Computed values

crystal & symmetry & functional & calculated energy gap [eV] \\
\hline
ZnLi₅Cu₈ & C2/m, #12 & WC & 0.0 \\
Li₂KSbSe₄ & I4̄2m, #121 & HSE12 & 2.7 \\
Zn₂Cd₃SeTe₄ & Imm2, #44 & HISS & 1.9 \\
Cd₂Ba₄AsP₃ & Cm, #8 & MS-B86bl & 1.0 \\